DFT results

| Compound | Symmetry | Case | Theory | Remark | Result |
|---|---|---|---|---|---|
| BaCu2O3 | Cmmm, #65 | - | mTASK | - | calculated E_gap 0.00 eV |
| ZrAs2O6F2 | P-3m1, #164 | +2.4% strain applied along the [0001] axis | G0W0+BSE | - | binding energy of the lowest Q = 0 exciton 1.355 eV; lowest bright exciton energy 6.573 eV; refractive index at 589 nm including excitonic effects 1.683 |
| Pb3ZrTiSnO9 | Cm, #8 | -0.5% biaxial strain parallel to (010) | r2SCAN | - | d_max from Sn to its first coordination shell 2.104 Å; strain along the (010) plane normal 0.334 % |
| OsReO6 | - | sheet | LDA | doubtful | workfunction 6.18 eV |
| TiMoCo3Pt3 | P-4m2 | - | PET-OMat-S (machine-learned potential) | - | atomic volume 13.8 Å³/atom |
| Ag2CuNTe4 | I-42m | - | MACE-MPA-0 (machine-learned potential) | - | atomic volume 26.7 Å³/atom |
| Sr4ZnCdSn4O2S12 | P-4 | - | r2SCAN | - | polycrystalline shear modulus in the Voigt-Reuss-Hill approximation 19.93 GPa; Young's modulus (Voigt–Reuss–Hill average) 51.83 GPa; C11 72.19 GPa; C12 33.97 GPa; C13 24.23 GPa |
| V3FeN | Cmcm, #63 | - | PBEsol | - | enthalpy of formation -0.69 eV per atom |
| K2CP2 | C2/m, #12 | - | r2SCAN | - | average electron effective mass 1.17 m_0 |
| Hf2TiSe3Te3 | Cm, #8 | - | r²SCAN+rVV10 | - | a 14.68 Å; b-axis lattice constant 3.781 Å; unit cell dimension c 9.222 Å; ρ_calc 6.963 g/cm³; average distance from each atom to its closest neighbor 2.685 Å; angle β between the conventional lattice vectors a and c 107.3 degrees |
| Pb2Ge2SSe3 | I4/mmm, #139 | under 4 GPa pressure | LDA | - | atomic volume 22.6 Å³/atom |
| ErSH | P-6m2, #187 | - | SevenNet-l3i5 (machine-learned potential) | - | atomic volume 14.7 Å³/atom |
| TaNb2N3 | R32, #155 | - | r2SCAN | - | atomic volume 10.8 Å³/atom |
| wolframite-type ScTaO4 | P2/c | -1.2% uniaxial strain along [010] | PBEsol | doubtful | hole eff. mass (directional harmonic avg.) 2.395 m_0 |
| Pb3ZrTi2O9 | P4/mmm, #123 | under 1.5 GPa pressure | HSE06 | - | calculated direct band gap 2.758 eV |
| Au6CuAl2 | C2/m, #12 | +3.6% biaxial strain parallel to (001) | r2SCAN | doubtful | unit cell dimension c 7.544 Å; ρ_calc 14.22 g/cm³; d_max from Al to its first coordination shell 3.252 Å; strain along the (001) plane normal -4.039 % |
| Hf6CuGa2 | P-62m, #189 | - | AM05 | - | enthalpy of formation -0.31 eV per atom |
| Al3GaO4 | C2, #5 | +2% biaxial strain parallel to (001) | MS2 | doubtful | average electron effective mass 0.92 m_0 |
| Nb5S2 | I4/mmm | - | LDA | doubtful: it includes the strain energy of another functional's geometry | enthalpy of formation -0.71 eV per atom |
| Hg3Zn5S6Te2 | P3m1 | - | HSE06 | - | atomic volume 24.3 Å³/atom |
| FeCo3Ni3 | P63/m, #176 | -1.2% biaxial strain parallel to (0001) | PBEsol+DMFT | - | maximum PM-phase persistent d-shell moment 2.233 μB; max. d-shell μ_inst 2.582 μB |
| AgCuPdSn | Pmmm | - | PET-OMat-S (machine-learned potential) | - | polycrystalline shear modulus in the Voigt-Reuss-Hill approximation 30.49 GPa; Young's modulus (Voigt–Reuss–Hill average) 83.67 GPa; polycrystalline Poisson's ratio ν (Hill average) 0.372; longitudinal sound velocity vl (polycrystalline) 3.894 km s⁻¹; polycrystalline shear wave velocity 1.758 km s⁻¹; Debye temperature from elastic constants 231.0 K |
| Al3PBi2 | P4/mmm | - | PBEsol | - | density of states within about 0.2 eV of the Fermi energy 0.467 states/eV per atom |
| C5F2BrI2N | P21/c, #14 | - | rVV10 | - | enthalpy of formation -0.32 eV per atom |
| In3AuAl3Ge2 | P-62m | +1.2% biaxial strain in the (10-10) plane | HSE06 | - | density of states within about 0.2 eV of the Fermi energy 0.330 states/eV per atom; ⟨σ∥⟩ (tension positive) 1.378 GPa |
| Mn3Pd5 | P4/mmm, #123 | ferromagnetically ordered | PBEsol | - | enthalpy of formation -0.12 eV per atom |
| LiZn2GaS4 | I-42m, #121 | -0.8% biaxial strain parallel to (100) | r2SCAN | - | atomic volume 19.5 Å³/atom |
| Sr4Ag3Sn | Pmm2, #25 | +1% biaxial strain parallel to (001) | r2SCAN | - | density of states within about 0.2 eV of the Fermi energy 0.683 states/eV per atom; ⟨σ∥⟩ (tension positive) 0.503 GPa |
| ScZr2Ag3Al3 | Amm2 | - | vdW-DF-cx | - | density of states within about 0.2 eV of the Fermi energy 0.563 states/eV per atom |
| Ba2PtNiSb2 | P-6m2, #187 | - | GAM | - | atomic volume 30.9 Å³/atom |
| Pb3SiO | Pm-3m, #221 | - | LAK | - | density of states within about 0.2 eV of the Fermi energy 0.201 states/eV per atom |
| Ta3Pt2Ni | P21/m, #11 | with the lattice vectors of Zr3Pt2Ni | TM | - | calculated E_gap 0.00 eV |